First-principles data

Formula; Space group; Theory; Result
KCaVCl6; P-31c; r2SCAN+U+rVV10 shifted to the HSE06 gap; "long-wavelength limit of the optical refractive index n∞ 1.69; high-frequency relative permittivity 2.84; real refractive index (589 nm) 1.72; Δn (long-wavelength limit) 0.020; refractive-index anisotropy at 589 nm 0.022; Abbe number Vd 29"
Sc2ZrCu3Al3; Amm2; r2SCAN; electronic DOS at the Fermi energy 0.50 per eV per atom
La2Ni2Te; P-6m2; r2SCAN+rVV10; "ratio of absorption cross-section to particle volume for a small sphere suspended in water at wavelengths of 400 to 700 nm 14 μm²/μm³; ratio of absorption cross-section to particle volume for a small sphere suspended in water at wavelengths of 700 to 1350 nm 4.8 μm²/μm³"
TiPdAu2; Pmmn; r2SCAN; enthalpy of formation -0.48 eV/atom